Calculations on the metal atom (of those within 4 Å) whose 1s level changes most at an O vacancy (charge +2) in non-crystalline In–Ga–Zn oxide with [In]:[Ga]:[Zn] = 3:1:2 with HSE06 ΔSCF on r2SCAN geometries (remark: not checked against measurements; a learned potential made the glass; some sites aren't minima in HSE06; some sites include a lasting rearrangement of the glass) yield a site-to-site variation (1σ) in the In 3d core-level shift across the 17 sites where the atom in question is In of 0.24 eV.
With r2SCAN ΔSCF, we obtain for a metal with a share of the trapped electrons at an O vacancy holding one H (charge -1; with two electrons trapped on metals) in amorphous In-Ga-Zn oxide (In:Ga:Zn = 3:1:1) (remark: not checked against measurements; a learned potential made the glass; most sites may ionize in a larger cell; some sites include a lasting rearrangement of the glass; most sites are probably less stable than at charge +1) a site-to-site variation (1σ) in the In 3d core-level shift across the 33 sites where the atom in question is In of 0.23 eV and a site-to-site variation (1σ) in the Zn 2p core-level shift across the 5 sites where the atom in question is Zn of 0.16 eV.